Calculated properties

Sb₂SSeTe, ultrathin sheet, +3% in-plane biaxial strain | MACE-MPA-0 (machine-learned potential) | strain-induced change in total energy 10.69 meV atom⁻¹ | average in-plane stress (tensile positive) 1.834 N/m
SiGeN2F2 (Cmmm) | PBE+D3(BJ) | cell volume per atom 10.2 Å3/atom
SnSi₃CGe₃ (Cm, No. 8), [001] axis strained uniaxially by +2.4% | r2SCAN+rVV10 | strain-induced change in total energy 5.771 meV atom⁻¹ | tension-positive uniaxial stress 3.916 GPa
TiHfPb₂O₆ (P4mm, No. 99) | DFT-PBEsol | directional harmonic mean hole mass ⟨1/m_h*⟩⁻¹ 0.528 m_e
GeBi₂S₂Te₂, ultrathin sheet | rSCAN (remark: doubtful) | EA 5.14 eV
SiGe (P-3m1) | RPBE | cell volume per atom 22.6 Å3/atom
MoW₂Zr (P2/m, No. 10), at 10 GPa | WC | calculated electronic band gap 0.00 eV
GeTe, sheet | DFT-PBEsol | EA 3.47 eV
NiCoW₂ (Pmmm, No. 47), +1.5% equibiaxial strain in (001) | DFT-PBE | cell parameter a 2.710 Å | unit-cell parameter b 3.789 Å | unit-cell parameter c 5.284 Å | crystallographic density D_x 14.86 g/cm^3 | avg. NN distance r_NN 2.630 Å | shortest Co–X distance (X in the first shell) 2.642 Å
LaNiO3 (Pm-3m), at 3 GPa | DFT-PBEsol | cell parameter a 3.767 Å | crystallographic density D_x 7.631 g/cm^3 | avg. NN distance r_NN 2.039 Å | average distance from the Ni site to its 6 nearest neighbors 1.883 Å; vs lab value: LaNiO3 (rhombohedral, R-3c) at ambient pressure: density = 7.219 g/cm³
SiO₂ (P1, No. 1) | DFT-r2SCAN | relative energy vs. the C2 polymorph 0.00 meV atom⁻¹
MoVS2Te2 (P-6m2) | PBE+D3(BJ) | cell volume per atom 20.0 Å3/atom
Ta3FeS6 (P6322), -1.5% uniaxial strain along [0001], other dimensions held | DFT-PBEsol | avg. NN distance r_NN 2.311 Å | shortest Ta–X distance (X in the first shell) 2.434 Å | largest Ta–ligand distance in the first coordination shell 2.473 Å
GaSe (P6₃/mmc, No. 194) | PBE+D3(BJ) | D(E_F) 0.363 states/eV per atom | avg. Fermi velocity v_F 7.195 10⁵ m/s | relative energy vs. the P6̄m2 polymorph 254.4 meV atom⁻¹
CoIrMn₂ (C2/m, No. 12) | PET-OMat-S (machine-learned potential) (remark: not the ground state; without LO-TO splitting) | highest Γ-point phonon frequency 266 cm-1
ordered Ge₀.₂₅Si₀.₇₅C (P3m1, No. 156), fixed PbSi₃C₄ cell | DFT-PBEsol | calculated electronic band gap 1.86 eV
PdAgKBr₄ (Pmmm, No. 47) | DFT-PBE (remark: without LO-TO splitting) | highest Γ-point phonon frequency 247 cm-1
ZrHfSi₂O₈ (I4̄m2, No. 119) | MACE-MPA-0 (machine-learned potential) | c44 95.85 GPa
CsLiTa2O6 (Pmm2) | HSE06@PBE | calculated electronic band gap 4.70 eV
NaCl-type BiSc, [111] axis strained uniaxially by -0.5% | DFT-PBE | minimum optical phonon frequency ω_min at the Γ point (imaginary modes negative) 180.5 cm-1
AlGa₂As₃ (Imm2, No. 44) | PBE0@PBE | calculated minimum vertical band gap 2.329 eV
Sc₃InO₆ (Pm, No. 6), at 8 GPa | DFT-r2SCAN | cell volume per atom 12.1 Å3/atom
In2Ga2N3As (Pmm2) | GFN1-xTB (tight binding) (remark: without LO-TO splitting) | highest Γ-point phonon frequency 437 cm-1
ZrTiCN (P4/mmm, No. 123), [100] axis strained uniaxially by +3% | DFT (LDA) | minimum optical phonon frequency ω_min at the Γ point (imaginary modes negative) 226.1 cm-1
quartz-type GeO₂ | DFT-HSE06 | calculated electronic band gap 5.31 eV; vs lab value: band gap = 6.6 eV (hexagonal, quartz type)
ordered InP₀.₂As₀.₈ (Cm, No. 8) | DFT-r2SCAN | cell volume per atom 27.9 Å3/atom
ordered CdSe₀.₂₅Te₀.₇₅ (P4̄m2, No. 115) | DFT-r2SCAN | bulk modulus 43 GPa
BN (Fm3̄m, No. 225) | DFT-HSE06 | calculated electronic band gap 2.29 eV; vs lab value: BN (phase not stated): band gap = 6.0 eV
TiSnPb₂S₆ (Amm2, No. 38), at 1 GPa | PET-MAD-S 1.6 (machine-learned potential) | cell volume per atom 26.8 Å3/atom
HfTi3O8 (Cmmm) | DFT-PBE | largest Ti–ligand distance in the first coordination shell 2.040 Å
CrNbTaN₃ (Imm2, No. 44) | DFT-PBEsol | cell parameter a 3.049 Å | unit-cell parameter b 4.286 Å | unit-cell parameter c 9.105 Å | crystallographic density D_x 10.27 g/cm^3 | avg. NN distance r_NN 2.101 Å
polar orthorhombic HfO₂ (Pca2₁, No. 29) | AM05 | calculated electronic band gap 4.44 eV; vs lab value: HfO2 (monoclinic, P21/c): band gap = 5.7 eV